| Crystal | Symmetry | System | Functional | Remark | Result |
|---|---|---|---|---|---|
| reaction TaCp(CO)4(g) + 3 Al(CH3)3(g) → Al3Ta(s) + CpH(g) + 5/2 C2H4(g) + 4 CO(g) + 4 CH4(g) | - | - | optB88-vdW//rev-vdW-DF2 | this method missed its lab check, putting depositions too far uphill | electronic reaction energy 3.03 eV; reaction free energy with each gas at 1 bar (200 °C) -1.16 eV; reaction free energy with each gas at 1 bar (300 °C) -1.98 eV; reaction free energy with each gas at 1 bar (400 °C) -2.79 eV |
| SiBr4 + Si2H6 → SiH3SiBr3 + SiH3Br silylation transition state in the gas phase | - | singlet path | ωB97X-D3(BJ) | - | magnitude of the imaginary frequency 267 cm-1; Si-Si distance (additional bond between the two reactants) 2.85 Å; Si-Si Mayer bond order (additional bond between the two reactants) 0.28; total Hirshfeld charge on the first reactant's atoms -0.16 e |
| organosilicate glass (SiCOH) with CH3/Si = 2/3 (Si27C18O45H54 model) | - | one Xe atom, at one cell's lowest site, centred 2.93 Å from the nearest atom of the undisturbed glass, closest contact Xe to H 3.29 Å | PBE0-D3(BJ) on r2SCAN+rVV10 geometries | not checked against measurements; the glass is a bond-switching model | solution energy (from the free gas, negative if bound) -0.25 eV |
| freestanding ZrO2 membrane with (100) faces and 8 cation layers, derived from the tetragonal P42/nmc polymorph | - | indexed on a 3.6 × 3.6 × 5.2 Å cell, with 4 H2O taken up on each face per 37 Å² cell | r2SCAN on r2SCAN+rVV10 geometries | the same calculation in r2SCAN+rVV10 missed its lab check; rough, as the bare film leaves this phase | energy change from the bare film (per H2O taken up, negative if favorable) -1.056 eV |
| a-InGaZnO (In:Ga:Zn = 2:1:1) | - | Zn atom (bonded to 5 O; 3.49 Å from the defect) at an O vacancy (charge 0; the missing O was bonded to 3 In and 1 Zn; nearest metals Zn at 1.7 Å, In at 1.8 Å, In at 2.2 Å, In at 2.6 Å and Zn at 3.5 Å) | r²SCAN | such values missed their lab check; a learned potential made the glass | quadrupole coupling C_Q of ⁶⁷Zn 9.4 MHz; field-gradient asymmetry η 0.50 |
| gas-phase reaction Ir(iPr-amd)3 + H2O → Ir(OH)(iPr-amd)2 + HiPr-amd | - | iPr-amd: N,N'-diisopropylacetamidinato | transition-state theory on ωB97M-V//PBE0-D3(BJ) | not checked against measurements; the saddle lies below the separated products; the barrier from the reactants' complex may be much higher | log10 of the rate per molecule in s⁻¹ under 100 Pa of the co-reactant (200 °C) -7.6; log10 of the rate per molecule in s⁻¹ under 100 Pa of the co-reactant (300 °C) -5.9; log10 of the rate per molecule in s⁻¹ under 100 Pa of the co-reactant (400 °C) -4.7 |
| combined attack of HF and H3O⁺ on SiF3–OB(OH)2 with Si–O bond rupture in water (molecular model of borosilicate glass) | - | 3 further explicit waters, etchant at 1 mol/L, its parts already together, associative path | ωB97M-V/SMD//B3LYP-D4 | this method missed its lab check | Gibbs energy of the reactant complex relative to the separated reactants (25 °C) 29.3 kJ/mol; Gibbs energy of the first transition state relative to the separated reactants (Si-F forms and H transfer, 25 °C) 45.2 kJ/mol; Gibbs energy of the first intermediate relative to the separated reactants (adduct, 25 °C) 11.2 kJ/mol; Gibbs energy of the second intermediate relative to the separated reactants (adduct, 25 °C) 8.8 kJ/mol; Gibbs energy of the third transition state relative to the separated reactants (Si-O breaks, 25 °C) 17.1 kJ/mol; Gibbs energy of the product complex relative to the separated reactants (25 °C) 10.7 kJ/mol |
| van der Waals stack of 4 WSe2 monolayers in the order AbA, BcB, CaC, BcB | - | sites lettered from the bottom, anions in capitals | rev-vdW-DF2 with spin-orbit coupling | not checked against measurements | valence band maximum relative to the vacuum above (at Γ) -5.025 eV; share of the valence band maximum on layer 1 from the bottom 5 %; share of the valence band maximum on layer 2 from the bottom 33 %; share of the valence band maximum on layer 3 from the bottom 49 %; share of the valence band maximum on layer 4 from the bottom 13 %; conduction band minimum relative to the vacuum above (at 0.56 of the way from Γ to K) -4.088 eV |
| Cl-covered Ru(0001) at a coverage of 7.9 Cl atoms/nm², starting from the clean surface | - | reaction HCl(g) → Cl(surface) + 1/2 H2(g), 0.76 nm² cell | RPBE//r2SCAN+rVV10 | r2SCAN+rVV10 missed its lab check | mean reaction energy (from zero up to this coverage) -0.76 eV |
| aqueous cleavage of the Ga-O bond of [Ga(OH)3-OSi(OH)3]⁻ (a cluster model of a silicate of Ga) by acid hydrolysis with H3O⁺ | - | 3 further explicit waters, etchant at 1 mol/L, hydrolysis | PBE0-D3(BJ)/SMD//B3LYP-D4 | this method missed its lab check; the metal has fewer neighbors than in many solids, so may react far more easily than its film; the metal may hold too few waters; ωB97M-V's barriers on metals are below measured ones; forms with a further bridge, which can be much lower, were left out | Gibbs energy barrier at 25 °C (largest rise from the reactants or any minimum reached first) 36.3 kJ/mol; log10 of the Eyring rate per bond in s⁻¹ (25 °C, 1 mol/L of etchant) 6.4 |
| InGaZnO4 in the amorphous phase | - | In atom (neighbours O at 2.03, 2.16, 2.22 and 2.32 Å; H at 1.89 and 2.45 Å; nearest metal In at 3.13 Å; 1.89 Å from the defect) at an O vacancy holding two H (charge 0; as two H on metals; the missing O was bonded to 2 In and 1 Zn; nearest metals In at 2.0 Å, In at 2.4 Å, Zn at 3.2 Å, Ga at 3.3 Å and Ga at 3.6 Å) | HSE06 ΔSCF on r2SCAN geometries | not checked against measurements; a learned potential made the glass | core-level In 3d binding-energy shift (relative to its element's mean in the defect-free film) 0.06 eV |
| the gas-phase protolysis MoCl5 + (CH3)2NNH2 → Mo(CH3N(CH3)NH)Cl4 + HCl | - | - | ωB97M-V//ωB97X-D3(BJ) | this method missed its lab check on transition metals' reaction enthalpies | reaction enthalpy at 298 K -79.6 kJ/mol; Gibbs energy of reaction at 100 °C and 1 bar -68.4 kJ/mol; Gibbs energy of reaction at 200 °C and 1 bar -65.4 kJ/mol; Gibbs energy of reaction at 300 °C and 1 bar -62.6 kJ/mol; Gibbs energy of reaction at 400 °C and 1 bar -59.9 kJ/mol |
| bare tungsten(110) | - | reaction HfCl4 → HfCl3* + Cl* at a full inhibitor layer of 1-hexyne (bound by BuCCH → C6H9* + ½ H2; 5.4 per nm²), less one molecule per cell,, 1.48 nm² cell, gas at 10 Pa | transition-state theory on r2SCAN+rVV10 | not checked against measurements; from a constrained structure, not a true saddle; other bonds change too; the product can fall back, so it assumes a further step that takes 1 s; the top may be a constrained point on the way into the layer; with estimated vibrations | log10 of the net rate per site in s⁻¹, ignoring competing reactions (150 °C) -11.3; log10 of the net rate per site in s⁻¹, ignoring competing reactions (250 °C) -10.5; log10 of the net rate per site in s⁻¹, ignoring competing reactions (350 °C) -11.0 |
| gas-phase dissociative electron attachment e⁻ + SiMe3(dmp) → SiMe3 + dmp⁻ | - | dmp: 3-dimethylaminopropyl | ωB97M-V//ωB97X-D3(BJ) | not checked against measurements | thermochemical threshold energy at 0 K 3.86 eV |
| rutile SnO2 | P42/mnm | B dopant on an O site, in the growth that favours it most, with chemical potentials relative to the elements of -2.24 eV for B and -2.81 eV for O | r2SCAN with HSE06 band edges | an unsure finite-size correction; not checked against measurements | formation energy with Fermi level at valence band top (charge +5) -7.42 eV; formation energy with Fermi level at valence band top (charge +4) -5.90 eV; formation energy with Fermi level in mid gap -0.29 eV |
| dissociative electron attachment to gas-phase CFBr yielding CBr⁻ + F | - | - | r2SCAN-D4//ωB97X-D3(BJ) | not checked against measurements | thermochemical threshold energy at 0 K 3.37 eV |
| beta-Si3N4 | - | Au interstitial, net spin 1 μB at charge 0 and 0 μB at charge -1 | HISS | such barriers missed their lab check, and real ones can be far lower | classical capture barrier from the configuration-coordinate curves (electron capture at charge 0) 0.72 eV; Marcus capture barrier (electron capture at charge 0) 0.68 eV |
| gas-phase reaction Al(C2H5)F2 → Al(C2H5)F + F | - | - | optB88-vdW//PBE0-D3(BJ) | not checked against measurements | reaction enthalpy at 298 K 655.9 kJ/mol |
| crystalline germanium (Fd-3m) with 6.8×10²⁰ cm⁻³ of aluminum impurities occupying 1.56% of the lattice sites | - | periodic array of neutral dopants, at the undoped r2SCAN lattice, no spin-orbit coupling, conduction band edge taken at L | TASK on r2SCAN geometries | the same calculation in HSE06 missed its lab check; the band edge that is followed isn't the host's outermost in this method | theoretical change in the band gap on doping (between the host-like band edges) -0.008 eV |
| cation-codoped polar orthorhombic Hf0.5Zr0.5O2 containing La (3.12% of cation sites) and Ta (3.12% of cation sites) | - | stress-free, one quasi-random Hf15Zr15LaTaO64 cell, lowest unconstrained path found for polarization reversal in 32 formula units | HSE06 on r2SCAN+rVV10 geometries | - | theoretical band gap (at the transition state) 5.6 eV |
| RuAl | Pm-3m | B trapped at a vacancy of Ru, B next to 7 Ru and 1 Al, one Al atom moved from its own site to a site of Ru | RPBE on rescaled r2SCAN geometries | not checked against measurements | binding energy of interstitial B to the vacancy (positive if they attract, without zero-point energy) 0.63 eV; binding energy of interstitial B to the vacancy (positive if they attract, with zero-point energy from r2SCAN) 0.71 eV |
| gas-phase reaction TiBr4 + NH3 → TiBr3(NH2) + HBr | - | - | ωB97M-V//PBE0-D3(BJ) | not checked against measurements | reaction enthalpy at 298 K 54.9 kJ/mol; Gibbs energy of reaction at 298 K and 1 bar 45 kJ/mol; Gibbs energy of reaction at 500 K and 1 bar 38 kJ/mol; Gibbs energy of reaction at 700 K and 1 bar 29 kJ/mol |
| amorphous Al2O3 with 7.2 OH/nm² | - | reaction O-H* + AlMe2(OiPr) → O-AlMe2* + iPrOH (AlMe2(OiPr) = isopropoxodimethylaluminium) at a full inhibitor layer of (dimethylamino)trimethylsilane (bound by SiMe3(NMe2) + H* → SiC3H9* + C2H7N; 2.7 per nm²), less one molecule per cell,, 1.11 nm² cell | r2SCAN+rVV10 | one patch of a glass that a learned potential made; the slab has a lower form | reacting H-O distance at the transition state (shortest of 4) 0.97 Å; reacting H-O distance at the transition state (longest of 4) 3.49 Å; reacting Al-O distance at the transition state (shorter of two) 1.84 Å; reacting Al-O distance at the transition state (longer of two) 1.84 Å |
| O2 adsorbed at a hydroxylated wurtzite ZnO(0001) surface bearing 5.6 OH in bridging sites per nm² | - | coverage 0.92 per nm², intact | HSE06-D3//r2SCAN+rVV10 | not checked against measurements; the slab has an unscreened polarization field | adsorption energy (negative if bound) -0.09 eV |